{"formula": "LaPdInGa₂", "sg": "No. 119", "xc": "HSE06", "calculated band gap E_g [eV]": 0.00}
{"formula": "GaN (gallium mononitride)", "sg": "No. 160", "case": "pressure: 7.5 GPa", "xc": "HSE06", "calculated band gap E_g [eV]": 3.35, "experimental value": "GaN (P63mc) at ambient pressure: band gap 3.4 eV (bulk)"}